Simulation summary

| formula | space group | functional | remark | ΔE_mix vs. I4/mmm V3Pd2 and I4/mmm Hf3Pd2 [meV/atom] |
|---|---|---|---|---|
| Hf2VPd2 | I4/mmm, No. 139 | BLYP | doubtful: it includes the strain energy of another functional's geometry | -69.89 |